DFT results

* W in Im-3m, no. 229, [01-1] step (for a miscut toward (111)) on the (211) surface, no reconstruction, monolayer-high, from the (855) vicinal surface with 11.8 Å wide terraces: RPBE on rescaled PBEsol geometries (remark: such dipoles came out smaller than the few measured ones) step dipole moment per period (positive if it lowers the work function) 0.158 D
* Co in Fm-3m, no. 225, open [11-2] step on the (111) surface, no reconstruction, monolayer-high, from the (132) vicinal surface with 4.9 Å wide terraces: PBEsol (remark: such dipoles came out smaller than the few measured ones) step dipole moment per period (positive if it lowers the work function) 0.413 D
* MoSi2, surface step with line direction [1-10] on the (110) plane, C11b phase, 11.7 Å terraces on the (3 3 -2) vicinal, unreconstructed step one layer high, edge termination lowest in energy in PBEsol at mid μ, least-coordinated Si is 5-fold coordinated, step carries 1 more Si per period than the crystal and terraces would: LDA on rescaled PBEsol geometries (remark: such dipoles came out smaller than the few measured ones) step dipole moment per period (positive if it lowers the work function) -0.081 D
* TiN in Fm-3m, no. 225, close-packed ledge of type B (triangular microfacet) on the (111) surface, Ti-terminated,, (331) vicinal surface, unreconstructed, single-layer step, terrace 6.0 Å, lowest-energy edge termination in PBEsol at midway chemical potentials, lowest-coordinated atom Ti with 3 neighbours, nonstoichiometric with +0.67 N per period w.r.t. bulk and terraces: RPBE on rescaled PBEsol geometries (remark: such dipoles came out smaller than the few measured ones) step dipole moment per period (positive if it lowers the work function) 0.433 D
* Ni in Fm-3m, open step along [11-2] on the (111) surface, unreconstructed, one layer high, from the vicinal (243) surface with terraces 7.3 Å wide: RPBE on rescaled PBEsol geometries (remark: such dipoles came out smaller than the few measured ones) step dipole moment per period (positive if it lowers the work function) 0.287 D